DFT results

NbN (space group P-6m2), Rh on N's site / r2SCAN (remark: not checked against measurements) / solution energy (against bulk Rh and N2) 8.86 eV
reaction Co(acac)3* → Co(CH3C(O)CC(CH3)O)(acac)2* + H* on Co/Si-terminated CoSi2(110), acac: acetylacetonate / r2SCAN+rVV10//rev-vdW-DF2 (remark: the same calculation in rev-vdW-DF2 missed its lab check) / activation barrier from the adsorbed reactant 0.66 eV / energy of the transition state relative to the gas-phase reactant -1.87 eV
SiCl3N(CH3)2(ads) → N(CH3)2(ads) + SiCl3(ads) on HfSi(210) (Si termination, cell axes b < c < a) / harmonic transition-state theory on RPBE//rev-vdW-DF2 (remark: only an estimate, as no saddle converged; further bonds break past the saddle) / log10 of the backward rate constant in s⁻¹ (300 °C, per site at unit coverages) -3.3 / log10 of the reaction probability per collision from the gas (300 °C) -13.0
beta-Si3N4 (space group P63/m), interstitial Rh, charge +2, spin 1/2, about Ci symmetry, nucleus: Si with 4 N at 1.72 to 1.76 Å, 3.5 Å from the atom with the most spin, mean of 2 alike / PBEsol on HSE06 geometries / net spin on the atom (in its Voronoi cell) 0.004 electrons
subsurface interstitial N under the Ni/Si-terminated NiSi(010) surface, axes b < a < c, 1.7 N atoms/nm², most stable site 2.15 to 4.3 Å deep / r2SCAN+rVV10 on rescaled rev-vdW-DF2 geometries (remark: the same calculation in rev-vdW-DF2 missed its lab check on pure metals; run without spin, though it may be magnetic) / absorption energy (N taken from gaseous NH3 minus 3/2 H2, negative if exothermic) 2.53 eV / energy relative to N on the surface 2.77 eV
gallium zinc oxide (amorphous, 1 Ga per 5 Zn), O atom (neighbours Zn at 1.90 Å (which has 4 O), Zn at 1.91 Å (3 O), Zn at 1.94 Å (4 O), Zn at 2.07 Å (4 O); 3.23 Å from the defect) at an O vacancy holding two H (charge 0; as two H on metals; the missing O was bonded to 1 Ga and 3 Zn; nearest metals Ga at 1.8 Å, Zn at 2.0 Å, Zn at 2.7 Å, Zn at 2.8 Å and Zn at 3.1 Å) / r2SCAN (remark: such values missed their lab check; a learned potential made the glass) / quadrupole coupling C_Q of ¹⁷O -1.32 MHz / field-gradient asymmetry η 0.52
bare (111)-oriented iridium surface, ordered monolayer of the thiol C11H24S (R-SH → RS* + ½ H2, R = undecyl) / rev-vdW-DF2 (remark: not checked against measurements; a thicker slab probably binds a little more strongly; a small difference, which magnifies errors) / reaction energy per added molecule (on going from 3.93 to 4.49 per nm², negative if favourable) -2.0 eV / reaction energy per added molecule (on going from 4.49 to 5.24 per nm², negative if favourable) -1.5 eV
4H-SiC(0001), with one OH on each top Si atom, ordered monolayer of the aminosilane C16H21NSi (O-H* + R-SiMe2(NMe2) → O-SiMe2R* + HNMe2, R = biphenyl-4-yl), 2.04 molecules per nm², 1 per cell / optB88-vdW on rev-vdW-DF2 geometries (remark: this kind of calculation missed its lab check; on the hexagonally stacked one of this polytype's two terraces; such changes were mostly too negative; the uncoated slab has two close forms, which differ in work function; the reference surface relaxed to a lower form) / change in work function on coating (the step in the vacuum level, with no band bending) -0.48 eV
α-cristobalite SiO2(101) with 4.9 single silanols per nm², band of the Si-O stretch of O bonded to Hf and Si (mixed with the Hf-O stretch of O bonded to Hf and Si; one mode per cell) at the reacting site before the step Hf-O-H* + AlMe3 → Hf-O-AlMe2* + CH4 (earlier: HfCl4 binds at O-H and loses Cl as HCl, then H2O replaces the grafted group's Cl with OH, releasing HCl (three times)), 1.6 nm² cell / r2SCAN+rVV10 / mean length of the stretching bonds 1.608 Å / Cartesian force constant between the bond's two atoms (along the bond) 26.6 eV/Å² / share of the named motion in the band 49 %
elementary step N2O* → NO* + N* on the Ru(0001) surface precovered by 1.9 chd nm⁻², 1.59 nm² cell, chd: 1,3-cyclohexadiene / optB88-vdW//rev-vdW-DF2 (remark: not checked against measurements) / reaction energy (each species adsorbed separately) -1.99 eV
t-ZrO2:Eu (P42/nmc) with 6.25% Eu on the cation sublattice and 1.56% charge-compensating V_O on the O sublattice, cell and ions relaxed to zero stress, single Zr30Eu2O63 SQS cell / HSE06 (remark: not checked against measurements) / shortest edge of the pseudocubic cell 5.098 Å / middle edge of the pseudocubic cell 5.107 Å / longest edge of the pseudocubic cell 5.189 Å
shorted FeCAP made of (001)-oriented Pca21 Hf0.5Zr0.5O2 and Mo(110) electrodes, 8 cation planes thick, ordered alloy, bcc Mo strained to fit the film, single domain, polarization counted from cubic fluorite, with In in place of all the outermost cations and 1/2 O removed for each outermost cation at its top interface, polarized toward the top interface, at the interface that the polarization points away from / r2SCAN+rVV10 (remark: not checked against measurements; an interface reacted) / areal density of contacts from the film's O to the electrode's Mo 18.9 per nm² / shortest length of contacts from the film's O to the electrode's Mo 2.06 Å / mean length of contacts from the film's O to the electrode's Mo 2.18 Å / areal density of contacts from the film's Hf to the electrode's Mo 12.6 per nm² / shortest length of contacts from the film's Hf to the electrode's Mo 2.95 Å / mean length of contacts from the film's Hf to the electrode's Mo 3.42 Å